HSE06 on r2SCAN geometries predicts that an In atom (bonded to 6 O; 2.83 Å from the defect) at an O vacancy holding two H (charge +2; as one H on metal and a hydroxyl; the missing O was bonded to 1 In and 2 Ga; nearest metals Ga at 1.8 Å, Ga at 2.0 Å, In at 2.6 Å, In at 3.3 Å and In at 3.3 Å) in amorphous In-Ga mixed oxide with a molar In-to-Ga ratio of 2:1 (remark: such values missed their lab check, which had only other elements; a learned potential made the glass; includes a lasting rearrangement of the glass) has a ¹¹⁵In quadrupolar coupling constant C_Q of -198 MHz.